First-principles data

According to optB88-vdW on rev-vdW-DF2 geometries, an ordered monolayer of the phosphonic acid C2H7O3P (R-PO(OH)2 → RPO3H* + ½ H2, R = ethyl) on Ni(111) (clean surface) (1-molecule cell, 3.85 molecules/nm²) (remark: not checked against measurements; uncertain by about 0.2 μB) has a ΔM_spin of the FM slab upon adsorption of 0.2 μB per molecule.